hexagonal Ta₂Nb₃C₂N₃ in No. 187 was studied in r²SCAN, where its phonon contribution to the basal-plane electrical resistivity at 300 K equals 25.95 μΩ·cm, its c-axis electron-phonon resistivity at 300 K equals 236.4 μΩ·cm, its EPC constant λ equals 0.488 and its electronic mean free path at T = 300 K equals 4.404 nm.
Rh3P2 in P-4m2 was studied in MACE-MPA-0 (machine-learned potential), where its volume equals 14 Å³ per atom.
tetragonal ordered Mg₀.₆Zn₀.₄Te in No. 119 (ε_[001] = +1.5%, uniaxial) was studied in r²SCAN, where its volume equals 32 Å³ per atom.
Within r²SCAN, CuCNSe in R3m is found to have a lowest optical phonon frequency at Γ (imaginary shown as negative) of 111.8 1/cm, an average lattice thermal conductivity at 300 K of 2.638 W m-1 K-1, a lattice thermal conductivity perpendicular to the c axis at 300 K of 1.927 W m-1 K-1, a c-axis κ_lat at 300 K of 4.060 W m-1 K-1 and a Tr(κL)/3 at 300 K with zero isotopic mass variance of 2.643 W m-1 K-1.
Ca2MnTeO6 in Fm-3m was studied in HSE (remark: not the ground state; without LO-TO splitting), where its ω_max(Γ) equals 812 1/cm.
InAl2P3 in I-4m2 (at 8 GPa) was studied in HSE, where its calculated E_gap equals 2.1 eV.
monoclinic MgHgZn₂Te₄ in No. 8 was studied in BEEF-vdW, where its volume equals 33 Å³ per atom.
Cd2Mg4S5Se in R3m was studied in GGA-PBEsol, where its electron effective mass equals 0.21 mₑ.